HSE06 on r2SCAN geometries run on amorphous-phase Ga2O3, Ga atom (neighbours O at 1.80, 1.82, 1.85 and 1.92 Å; nearest metal Ga at 2.93 Å; 2.25 Å from the defect) at an O vacancy holding one H (charge 0; as H on metal; the missing O was bonded to 3 Ga; nearest metals Ga at 1.1 Å, Ga at 1.8 Å, Ga at 3.0 Å, Ga at 3.5 Å and Ga at 3.7 Å) (remark: not checked against measurements; a learned potential made the glass; this method's Ga and In couplings were 30 to 70% too small in two measured radicals; the isotropic part lacks core polarization; this form is never the stable one in HSE06) finished: isotropic ⁶⁹Ga hyperfine coupling = -24.1 MHz, principal ⁶⁹Ga hyperfine value (smallest in size) = -21.0 MHz, principal ⁶⁹Ga hyperfine value (middle in size) = -25.5 MHz, principal ⁶⁹Ga hyperfine value (largest in size) = -25.9 MHz
HSE06 on r2SCAN geometries run on a-InGaZnO4 cooled at a rate of 270 × 10¹² K/s, Ga atom (neighbours O at 1.79, 1.85, 1.87 and 1.89 Å; nearest metal Zn at 3.12 Å; 4.51 Å from the defect) at an O vacancy (charge +1; the missing O was bonded to 1 In, 1 Ga and 2 Zn; nearest metals Ga at 1.9 Å, In at 2.2 Å, Zn at 2.4 Å, Zn at 2.6 Å and Ga at 3.4 Å) (remark: not checked against measurements; a learned potential made the glass; this method's Ga and In couplings were 30 to 70% too small in two measured radicals; the isotropic part lacks core polarization; this form is never the stable one in HSE06) finished: isotropic ⁶⁹Ga hyperfine coupling = 55.6 MHz, principal ⁶⁹Ga hyperfine value (smallest in size) = 53.0 MHz, principal ⁶⁹Ga hyperfine value (middle in size) = 53.1 MHz, principal ⁶⁹Ga hyperfine value (largest in size) = 60.9 MHz
r2SCAN run on amorphous Ga-Zn-O with Ga:Zn = 5:1, Ga atom (neighbours O at 1.82, 1.83, 1.87 and 1.87 Å; nearest metal Ga at 3.05 Å; 4.28 Å from the defect) at an O vacancy holding one H (charge 0; as H on metal; the missing O was bonded to 3 Ga; nearest metals Ga at 1.7 Å, Ga at 2.2 Å, Ga at 2.3 Å, Zn at 3.2 Å and Ga at 3.5 Å) (remark: not checked against measurements; a learned potential made the glass; this method's Ga and In couplings were 30 to 70% too small in two measured radicals; the isotropic part lacks core polarization; this form is never the stable one in HSE06) finished: isotropic ⁶⁹Ga hyperfine coupling = 90.9 MHz, principal ⁶⁹Ga hyperfine value (smallest in size) = 88.3 MHz, principal ⁶⁹Ga hyperfine value (middle in size) = 88.3 MHz, principal ⁶⁹Ga hyperfine value (largest in size) = 96.0 MHz
HSE06 on r2SCAN geometries run on amorphous indium gallium zinc oxide with an atomic ratio of In:Ga:Zn = 1:3:2, Ga atom (neighbours O at 1.87, 1.88, 1.90 and 1.90 Å; nearest metal Zn at 2.89 Å; 4.84 Å from the defect) at an O vacancy holding one H (charge 0; as H on metal; the missing O was bonded to 3 Ga; nearest metals Ga at 1.9 Å, Ga at 1.9 Å, Ga at 2.0 Å, Ga at 3.3 Å and Ga at 3.3 Å) (remark: not checked against measurements; a learned potential made the glass; it may ionize in a larger cell; this method's Ga and In couplings were 30 to 70% too small in two measured radicals; the isotropic part lacks core polarization; this form is never the stable one in HSE06) finished: isotropic ⁶⁹Ga hyperfine coupling = 124 MHz, principal ⁶⁹Ga hyperfine value (smallest in size) = 120 MHz, principal ⁶⁹Ga hyperfine value (middle in size) = 120 MHz, principal ⁶⁹Ga hyperfine value (largest in size) = 131 MHz